Compound & Symmetry & System & Functional & Remark & Result \\
\hline
Ba$_3$Se$_2$Te & P$\bar{3}$m1, trigonal & - & DFT (PBEsol) & - & ε(0) 14 \\
NiAuSb$_2$ & P$\bar{3}$m1, trigonal & - & HISS & - & calculated energy band gap 0.0 eV \\
In$_3$NSb$_2$ & I$\bar{4}$m2, tetragonal & - & r2SCAN meta-GGA & - & volume per atom 27 Å3/atom \\
In2SbBi & I-42d & - & PET-MAD-S 1.6 (machine-learned potential) & - & enthalpy of formation -0.2 eV/atom \\
PdHfSi & P$\bar{6}$m2, hexagonal & - & DFT (PBEsol) & - & enthalpy of formation -0.9 eV/atom \\
Si5C & P-6m2 & - & GFN1-xTB (tight binding) & - & calculated energy band gap 0.0 eV \\
ZnCdTe$_2$ & Pmm2, orthorhombic & (001) in-plane biaxial strain of -2% & HSE06 hybrid DFT & - & volume per atom 32 Å3/atom \\
AlTa$_8$ & I4/mmm, tetragonal & (001) in-plane biaxial strain of -0.5% & DFT (PBEsol) & - & minimum optical phonon frequency ω$_{min}$ at the Γ point (imaginary modes negative) 66.41 1/cm \\
GaNiPdTi & F$\bar{4}$3m, cubic & using the TiPdNiAl cell parameters & r2SCAN meta-GGA & - & D(E) averaged from about 0.2 eV below to about 0.2 eV above E$_F$ 0.787 states/eV per atom; Fermi-surface average of v$_F$ 3.177 10⁵ m/s; highest spin moment of any atom 0.000 μ_B \\
Sn$_2$Ni$_5$Pt & I4/mmm, tetragonal & - & DFT (PBEsol) & doubtful & e-ph resistivity at 300 K (I ∥ ab) 34.82 uOhm cm; phonon-limited electrical resistivity ρ$_c$ at 300 K 32.48 uOhm cm; electron-phonon coupling constant λ 0.084; electron mean free path at 300 K 11.55 nm \\
TiTaSi2 & Immm & - & HSE06 hybrid DFT & doubtful: it includes the strain energy of another functional's geometry & enthalpy of formation -0.5 eV/atom \\
Co3InN & Pm-3m & on the lattice of Co3PdN & vdW-DF-cx & - & D(E) averaged from about 0.2 eV below to about 0.2 eV above E$_F$ 0.726 states/eV per atom; near-E$_F$ spin polarization -30.46 %; highest spin moment of any atom 0.792 μ_B \\
C$_6$Br$_4$O$_6$Ru$_2$ & C2/m, monoclinic & - & r2SCAN+D3(BJ) & - & minimum optical phonon frequency ω$_{min}$ at the Γ point (imaginary modes negative) 35.11 1/cm \\
CdNaPO$_4$ & I$\bar{4}$, tetragonal & - & DFT (PBEsol) & - & ε(0) 6 \\
TiS2Br2 & C2/m & - & r2SCAN+D3(BJ)-ATM & - & volume per atom 24 Å3/atom \\
ScSbNi2O6 & R3 & -0.5% biaxial strain in the (11-20) plane & HSE06 hybrid DFT & not the ground state & calculated energy band gap 4.2 eV \\
Ge$_2$TiCl$_8$ & C2/m, monoclinic & - & HSE06 hybrid DFT & - & calculated smallest valence-to-conduction band gap at the same k-point 2.338 eV \\
Cd$_4$YSr & I$\bar{4}$m2, tetragonal & - & HSE06 hybrid DFT & - & minimum optical phonon frequency ω$_{min}$ at the Γ point (imaginary modes negative) 34.09 1/cm \\
LaHfNi2Ge2 & P-3m1 & - & MACE-MPA-0 (machine-learned potential) & - & single-crystal elastic constant C44 51.48 GPa; Hill-averaged Poisson ratio 0.275; longitudinal sound speed in the polycrystalline material 4.635 km/s; transverse wave speed c$_T$ in a polycrystalline solid 2.581 km/s; Debye temperature (elastic) 323.6 K \\
AuBS$_2$ & I$\bar{4}$2d, tetragonal & - & DFT (PBEsol) & without LO-TO splitting & highest phonon wavenumber at q = 0 (without LO–TO splitting) 623 1/cm \\
ZrHfN & Pmn2$_1$, orthorhombic & - & r2SCAN+SOC & - & enthalpy of formation -1.4 eV/atom \\
BeO$_2$ & Pa$\bar{3}$, cubic & (001) in-plane biaxial strain of +1% & DFT (PBEsol) & without LO-TO splitting & highest phonon wavenumber at q = 0 (without LO–TO splitting) 934 1/cm \\
Al$_3$Cu$_2$Sr & P6/mmm, hexagonal & - & HSE06 hybrid DFT & - & single-crystal elastic constant C33 144.7 GPa; single-crystal elastic constant C44 65.28 GPa; Hill-averaged Poisson ratio 0.200; longitudinal sound speed in the polycrystalline material 5.806 km/s; transverse wave speed c$_T$ in a polycrystalline solid 3.554 km/s; Debye temperature (elastic) 444.1 K \\
CsInW2O8 & P-3m1 & -1% biaxial strain in the (10-10) plane & WC & - & calculated smallest valence-to-conduction band gap at the same k-point 4.368 eV \\